Calculated properties

r²SCAN gives S substituting for Al at the Σ5 (310)[001] symmetric tilt grain boundary in RuAl with the CsCl structure (solute replacing Al at 0.9 Å from the GB plane, coverage of 1 atom per 0.84 nm²) (remark: not checked against measurements) a bulk-to-segregation-site energy difference for the solute, substitutional in bulk RuAl as reference (negative = exothermic segregation) of -0.01 eV.